Within r2SCAN+rVV10, C12H20N4O12P4 (space group P-1) is found to have an electron effective mass for density of states calculations of 10 mₑ, an effective density of states in the conduction band at 300 K of 8e+20 cm^-3, an E_CB2 − E_CB1 of 0.09 eV, a hole effective mass mh* of 24 mₑ, a valence band DOS mass of 16 mₑ and a VB effective density of states at 300 K of 1.6e+21 cm^-3.